Simulation summary

pristine (010) facet of β-phase Ga₂O₃, surface Ga atom (bonded to 3 O, and to O of the adsorbate; 0.2 Å below the adsorbate-free surface's top heavy atom) beside reacted MoO2Cl2 (split into ClMoO2 (on Ga and O) and Cl (on Ga)), adsorption density 0.73 nm⁻²; r²SCAN on r²SCAN+rVV10 geometries (remark: the surface is metastable, as it has a lower form; other products may be lower); ground-state partial charge on Ga from Bader analysis: 1.88 e; Bader charge on core-ionised Ga, counting the hole's positive charge: 2.27 e